Calculated properties

Calculations on monoclinic Pd2 Pt8 Zn1 (C2/m, No. 12) with r2SCAN yield a minimum platinum–zinc bond distance d_min of 2.70 Å, a dNN(Pt–Pt) of 2.73 Å and a minimum palladium–platinum bond distance d_min of 2.74 Å. With r2SCAN, we obtain for monoclinic Au4 Cu1 Mn1 (C2/m, No. 12) a G-modulus of 25.1 GPa, a Young's modulus of 71.0 GPa, a transverse contraction ratio of 0.42, a calculated density of 15.5 g/cm3, a modulus of hydrostatic compression of 141 GPa and a Ranganathan–Ostoja-Starzewski anisotropy index of 5.6. Calculations on orthorhombic Ca1 Mo1 O8 Pa2 (Cmmm, No. 65) with r2SCAN yield an absolute difference between majority- and minority-spin VBM energies of 2.33 eV and an opposite-spin conduction band edge above the CBM of 0.69 eV. Calculations on tetragonal Ac1 Os2 Si2 (I4/mmm, No. 139) with r2SCAN yield a minimum osmium–silicon bond distance d_min of 2.39 Å and a minimum actinium–osmium bond distance d_min of 3.37 Å. With r2SCAN, we obtain for tetragonal Cu1 Ga12 Y3 (P4/mmm, No. 123) a Ga 4p orbital occupancy per atom of 2.0 and a mean energy of the filled gallium 4p states measured from the Fermi level of -3.59 eV. With r2SCAN+rVV10, we obtain for tetragonal Br4 K10 O3 (I4/mmm, No. 139) a density-of-states mass of conduction electrons of 0.41 m0, an effective DOS Nc (T = 300 K) of 6.7e+18 cm⁻³, an energy separation between the two lowest conduction bands of 0.36 eV, a mh of 2.0 m0, a hole DOS mass mdh of 4.8 m0 and an effective density of states in the valence band at 300 K of 2.7e+20 cm⁻³. With r2SCAN with spin–orbit coupling, we obtain for orthorhombic Bi3 Cl4 O4 Y1 (Pmm2, No. 25) a r²SCAN bandgap including SOC of 2.81 eV. Calculations on monoclinic F8 K2 La1 Tl1 (P2/m, No. 10) with r2SCAN yield an E_form of -3.19 eV/atom. With r2SCAN+U, we obtain for triclinic Cu3 Nb1 O8 Ta1 (P1, No. 1) a mean net atomic charge of Cu from Bader analysis of 1.26 e, a mean net atomic charge of Ta from Bader analysis of 2.98 e, a mean net atomic charge of Nb from Bader analysis of 2.84 e and a mean net atomic charge of O from Bader analysis of -1.20 e. With r2SCAN, we obtain for rhombohedral F12 K6 Sn1 (R-3, No. 148) a magnetic polarization J of 0.064 T and a Fermi-level spin polarization of -100 %. With r2SCAN, we obtain for monoclinic Au1 Pd2 Sc2 (C2/c, No. 15) a Sc 3d orbital occupancy per atom of 1.8, a mean energy of the filled scandium 3d states measured from the Fermi level of -2.48 eV, a Pd 4d orbital occupancy per atom of 9.3, a mean energy of the filled palladium 4d states measured from the Fermi level of -3.37 eV, an Au 5d orbital occupancy per atom of 9.6 and a mean energy of the filled gold 5d states measured from the Fermi level of -5.38 eV. Calculations on orthorhombic C3H7NO2 (Pna2_1, No. 33) with r2SCAN+rVV10 shifted to the HSE06 gap yield a threshold energy for direct absorption of 1 per micrometer of 7.04 eV, a calculated offset of the absorption onset above the band gap of 0.11 eV, a threshold energy for direct absorption of 10 per micrometer of 7.86 eV, a direct contribution to the absorption coefficient at 589 nm of 0.00 per μm and a η_max of an ideal 0.5 μm thick solar cell (direct transitions only) of 0.0 %. With r2SCAN, we obtain for tetragonal Ni1 O3 P1 Sc1 Sr2 (P4/nmm, No. 129) a wavelength of the reflectance dip of 480 nm and a reflectivity at the bottom of the spectral dip of 13 %. With r2SCAN+U, we obtain for triclinic Cr7 O12 Ti1 (P1, No. 1) an average electron effective mass of 3.30 m0. Calculations on triclinic Br1 I2 In2 (P1, No. 1) with r2SCAN+rVV10 yield a calculated E_gap of 1.53 eV. With r2SCAN, we obtain for triclinic Ir4 Rh5 W1 (P1, No. 1) an interband contribution to ε2 at 0.5 eV of 248, an interband contribution to ε2 at 0.75 eV of 142, an interband contribution to ε2 at 1 eV of 89, an interband contribution to ε2 at 1.25 eV of 62, an interband contribution to ε2 at 1.5 eV of 51 and an interband contribution to ε2 at 2 eV of 39. With r2SCAN, we obtain for monoclinic K1 O5 Pa1 V1 (C2/c, No. 15) an on-site magnetic moment m_Pa of 0.08 Bohr magnetons and an on-site magnetic moment m_V of 0.68 Bohr magnetons. Calculations on tetragonal Ni6 Sb1 V1 (P4/mmm, No. 123) with r2SCAN (remark: metallic, and in good metals electrons carry most of the heat) yield a ratio of bulk to shear moduli (K/G) of 2.47, a P-wave velocity VP of 5.84 km s⁻¹, a shear-wave speed cs of 2.99 km s⁻¹, an average speed of sound of 3.35 km s⁻¹, a θD of 439 K and a minimum lattice thermal conductivity κ_min of 1.3 W m-1 K-1. With r2SCAN, we obtain for orthorhombic Ba1 F22 Sb2 Xe5 (Fmmm, No. 69) a Xe 5p orbital occupancy per atom of 4.6, an occupied Xe 5p band center relative to the valence band maximum of -2.27 eV, a F 2p orbital occupancy per atom of 5.6 and an occupied F 2p band center relative to the valence band maximum of -2.64 eV. Calculations on monoclinic Eu1 N3 Re1 (C2/c, No. 15) with r2SCAN yield an average electron effective mass of 1.90 m0. Calculations on melilite-type Eu2MnSi2O7 with r2SCAN+U yield a Si 3p orbital occupancy per atom of 0.8, an occupied Si 3p band center relative to the valence band maximum of -8.12 eV, an O 2p orbital occupancy per atom of 4.9 and an occupied O 2p band center relative to the valence band maximum of -6.65 eV. With r2SCAN, we obtain for Heusler DyPd2In a Dy 5d orbital occupancy per atom of 2.0, a mean energy of the filled dysprosium 5d states measured from the Fermi level of -2.83 eV, a Pd 4d orbital occupancy per atom of 9.3, a mean energy of the filled palladium 4d states measured from the Fermi level of -3.20 eV, an In 5s orbital occupancy per atom of 1.1 and a mean energy of the filled indium 5s states measured from the Fermi level of -6.01 eV. With HSE06, we obtain for monoclinic Br4 In1 Y1 (C2/m, No. 12) a calculated minimum direct energy gap of 2.94 eV and a calculated band gap with SOC of 2.91 eV. Calculations on monoclinic Cu2 F8 Sr1 (C2/m, No. 12) with r2SCAN+rVV10 yield a bulk elastic modulus of 26 GPa.